Calculations on tetragonal ZnNi2O4 (space group I4_1/a, #88) with r2SCAN meta-GGA yield a gain of a non-collinear order over the lowest collinear one of 0.0 meV per magnetic atom, a gain of a non-collinear order with the crystal held of 0.0 meV per magnetic atom, a gain of a non-coplanar order over the lowest flat or collinear one of 0.0 meV per magnetic atom, a gain of the lowest order found, collinear or not, over the try's own of 0.0 meV per magnetic atom, a net moment per magnetic atom with spins free to turn of 1.00 μB and a magnetisation with spins free to turn of 0.34 T.

Calculations on cubic Fe2TcAl (space group Fm-3m, #225) with r2SCAN meta-GGA yield a gain of a non-collinear order over the lowest collinear one of 2.6 meV per magnetic atom, a gain of a non-collinear order with the crystal held of 6.5 meV per magnetic atom, a gain of a non-coplanar order over the lowest flat or collinear one of 0.0 meV per magnetic atom, a gain of the lowest order found, collinear or not, over the try's own of 2.6 meV per magnetic atom, an angle between the nearest spins that lie on no one line of 69 ° and a net moment per magnetic atom with spins free to turn of 0.00 μB.

With r2SCAN meta-GGA, we obtain for tetragonal YMn2Si2 (space group I4/mmm, #139) a gain of a non-collinear order over the lowest collinear one of 117.6 meV per magnetic atom, a gain of a non-collinear order with the crystal held of 86.2 meV per magnetic atom, a gain of a non-coplanar order over the lowest flat or collinear one of 0.0 meV per magnetic atom, a gain of the lowest order found, collinear or not, over the try's own of 117.6 meV per magnetic atom, an angle between the nearest spins that lie on no one line of 89 ° and a net moment per magnetic atom with spins free to turn of 0.00 μB.

With r2SCAN meta-GGA, we obtain for hexagonal TiAuAl (space group P6_3/mmc, #194) a gain of a non-collinear order over the lowest collinear one of 0.0 meV per magnetic atom, a gain of a non-collinear order with the crystal held of 0.0 meV per magnetic atom, a gain of a non-coplanar order over the lowest flat or collinear one of 0.0 meV per magnetic atom, a gain of the lowest order found, collinear or not, over the try's own of 0.0 meV per magnetic atom, a net moment per magnetic atom with spins free to turn of 0.00 μB and a magnetisation with spins free to turn of 0.00 T.

Calculations on LaCo2Ge2 (space group I4/mmm) with r2SCAN meta-GGA yield a gain of a non-collinear order over the lowest collinear one of 0.0 meV per magnetic atom, a gain of a non-collinear order with the crystal held of 0.0 meV per magnetic atom, a gain of a non-coplanar order over the lowest flat or collinear one of 0.0 meV per magnetic atom, a gain of the lowest order found, collinear or not, over the try's own of 0.0 meV per magnetic atom, a net moment per magnetic atom with spins free to turn of 0.00 μB and a magnetisation with spins free to turn of 0.00 T.